Computed values

Calculations on BaCuAgSnS3Se in #1 with DFT-PBEsol (remark: doubtful: the cell and its end members may not have kept one structure) yield a mixing enthalpy with respect to P1 BaAg2SnS3Se and P1 BaCu2SnS3Se of 4.863 meV per atom.